Calculated properties

When chromium incorporated on the titanium sublattice in anatase titanium dioxide (charge 0, spin 1, about C2v symmetry, nucleus: Ti with 6 O at 1.86 to 2.04 Å, 3.02 Å from the atom with the most spin, mean of 2 alike) is calculated with PBEsol on HSE06 geometries (remark: not checked against measurements), the quadrupole coupling eQVzz/h of ⁴⁷Ti is 10.3 MHz.

We ran r²SCAN on an O atom (bonded to 1 In and 2 Zn; 3.15 Å from the defect) at an O vacancy holding one H (charge -1; as H on metal; the missing O was bonded to 1 In and 2 Zn; nearest metals Zn at 1.8 Å, In at 2.4 Å, Zn at 2.4 Å, In at 3.4 Å and Zn at 3.7 Å) in a-InZnO (In:Zn = 1:1) (remark: not checked against measurements; a learned potential made the glass; it may ionize in a larger cell; metals trap two of the electrons, and in HSE06 such forms are almost never as stable as charge +1; without the cell's charged background, about 0.2 eV higher per unit of positive charge; with the core hole its sign may differ) and found that its initial-state O 1s binding-energy shift (relative to its element's mean in the defect-free film) is -0.47 eV and its initial-state O 1s binding-energy shift (relative to the same atom without the defect) is -0.26 eV.

When an added Al atom in PtAl (P213) (having taken the site of one Pt, which it pushed off) is calculated with r2SCAN + dilute-defect thermodynamics (remark: not checked against measurements; a host atom left its site as it relaxed; may not be converged with the cell's size), the effective formation energy at low temperature (stoichiometric crystal) is 4.80 eV.

When lanthanum incorporated on the zirconium sublattice adjacent to chlorine incorporated on the oxygen sublattice in monoclinic zirconia (minimum-energy configuration at every charge state) is calculated with HSE (remark: not checked against measurements), the change in formation energy at a hydrostatic volume change of -1.5% (charge 0) is 286 meV, the change in formation energy at a hydrostatic volume change of +1.5% (charge 0) is -328 meV, the change in formation energy at -2% biaxial strain in the (001) plane (charge 0) is 995 meV, the change in formation energy at +2% biaxial strain in the (001) plane (charge 0) is -894 meV, the change in formation energy at -1% strain under uniaxial stress along [100] (charge 0) is 67 meV and the change in formation energy at +1% strain under uniaxial stress along [100] (charge 0) is -83 meV.

We ran r2SCAN+rVV10 on an unsupported (101) nanosheet comprising 8 cationic layers of orthorhombic Pca21-HfO$_{2}$ (polarization along c, H$_{2}$O adsorbed on both sides, 5 per side per 36 Å² surface cell) (remark: not checked against measurements; the lowest empty level may be a vacuum state; some molecules are loosely bound and turn easily; sensitive to the arrangement of H; the k-mesh can miss a band edge) and found that its electron affinity (polarization's positive face) is 0.59 eV, its electron affinity (polarization's negative face) is 4.65 eV and its computed band gap (counting any surface states) is 3.01 eV.

We ran harmonic transition-state theory on RPBE//rev-vdW-DF2 on the reaction (CH3)3CNH2* → (CH3)3CNH* + H* on Mo(110) precovered with 2.3 (Cp) per nm² (1.75 nm² cell) (remark: may be too fast, as any rise to the separated fragments isn't counted; the reactant is unbound in this method, so this means little) and found that its log10 of the forward rate constant in s⁻¹ (200 °C) is 4.1, its log10 of the forward rate constant in s⁻¹ (300 °C) is 5.7 and its log10 of the forward rate constant in s⁻¹ (400 °C) is 6.8.

We ran r²SCAN on Rh interstitial in a-Ta$_{2}$O$_{5}$ (q = +2, E$_{F}$ = E$_{g}$/2 above the VBM, average of the lowest-energy sites of all cells) (remark: not checked against measurements; a learned potential made the glass) and found that its solution energy (against bulk Rh) is 1.21 eV and its solution energy (against a free Rh atom) is -4.19 eV.

When a near-interface Ga dangling bond (3 × N back bonds) with OH added, SiO$_{2}$ on polar GaN faces (d = 0.6 Å into GaN, interface 1: Ga-polar GaN(0001)/SiO$_{2}$) is calculated with HSE (remark: one site in one model; the site was built around H, so may be tight; a lower structure may be missing; the passivant also bonds to other atoms; not checked against measurements), the binding energy (positive if bound) relative to a free OH radical (charge +1 before and after) is 1.57 eV, the binding energy (positive if bound) relative to a free OH radical (charge 0 before and after) is 4.52 eV, the binding energy (positive if bound) relative to a free OH radical (Fermi level at the VBM of GaN) is 1.59 eV, the binding energy (positive if bound) relative to a free OH radical (Fermi level at mid-gap of GaN) is 3.19 eV and the binding energy (positive if bound) relative to a free OH radical (Fermi level at the CBM of GaN) is 4.52 eV.